With DFT (r2SCAN), we obtain for a two-dimensional structure of ordered InTe₀.₅Se₀.₅ (strained -1% along both in-plane axes) a nearest-neighbor distance averaged over all atoms of 2.729 Å, a thickness excluding van der Waals radii of 3.873 Å, a shortest Te nearest-neighbour distance of 2.832 Å and a maximum distance from Te to its first-shell neighbors of 2.908 Å.